Computed values

Within SevenNet-l3i5 (machine-learned potential), trigonal Ca₂Au₆Sb(101̄0) (P3̄m1, No. 164) (t_film = 22.0 Å) is found to have a surface energy of 0.61 J/m2.
tetragonal LaScRhSi₂(100) (I4̄m2, No. 119) (t_film = 4.2 Å) was studied in r2SCAN+SOC, where its surface energy equals 1.35 J/m2.
Within vdW-DF2, tetragonal yttrium niobate(101) (I4₁/a, No. 88) (t_film = 9.3 Å) (remark: doubtful: it includes the strain energy of another functional's geometry) is found to have a surface energy of 1.16 J/m2.
monoclinic TaSiC₂(010) (Cm, No. 8) (t_film = 8.1 Å) was studied in HSE06 hybrid DFT (remark: doubtful: it includes the strain energy of another functional's geometry), where its surface energy equals 2.04 J/m2.
Within HSE06 hybrid DFT, the (100) surface of YCoGe2 (Cmcm) (6.1 Å film) (remark: doubtful: it includes the strain energy of another functional's geometry) is found to have a surface energy of 1.54 J/m2.
Within DFT (PBEsol), orthorhombic HfRhSi(010) (Pnma, No. 62) (t_film = 7.8 Å) is found to have a surface energy of 2.70 J/m2.
tetragonal La₂Zr₂O₅Te₂(101) (I4/mmm, No. 139) (t_film = 8.1 Å) was studied in HSE06 hybrid DFT, where its surface energy equals 0.71 J/m2.
Within PET-OMat-S (machine-learned potential), the (100) surface of CrIr2Rh (I4/mmm) (5.7 Å film) is found to have a surface energy of 2.93 J/m2.
Within HSE06 hybrid DFT, hexagonal Ca₃PtGa₃Sn₂(101̄0) (P6̄2m, No. 189) (t_film = 12.5 Å) (remark: doubtful: it includes the strain energy of another functional's geometry) is found to have a surface energy of 0.79 J/m2.
tetragonal BaNi₂SnSb(100) (P4/nmm, No. 129) (t_film = 4.5 Å) was studied in DFT (PBEsol), where its surface energy equals 0.79 J/m2.
The (001) surface of Y2Al3Si2 (C2/m) (19.3 Å film) was studied in DFT (PBEsol), where its surface energy equals 1.39 J/m2.
tetragonal MnCu₄S₅(100) (I4̄, No. 82) (t_film = 8.1 Å) was studied in HSE06 hybrid DFT (remark: doubtful: it includes the strain energy of another functional's geometry), where its surface energy equals 0.56 J/m2.
Within r2SCAN meta-GGA, trigonal La₂Fe₃(101̄0) (P3̄m1, No. 164) (t_film = 7.0 Å) (remark: doubtful: it includes the strain energy of another functional's geometry) is found to have a surface energy of 1.37 J/m2.
Within MS0, orthorhombic CeCrS₃(010) (Pnma, No. 62) (t_film = 3.7 Å) (remark: doubtful: it includes the strain energy of another functional's geometry) is found to have a surface energy of 0.61 J/m2.
Within DFT (PBEsol), rhombohedral ScIr₂Ga₄(0001) (R3̄m, No. 166) (t_film = 20.7 Å) is found to have a surface energy of 1.48 J/m2.
tetragonal MnCo₅Ga₄(110) (P4/mmm, No. 123) (t_film = 6.0 Å) was studied in r2SCAN meta-GGA (remark: doubtful: the cell isn't fully relaxed), where its surface energy equals 1.82 J/m2.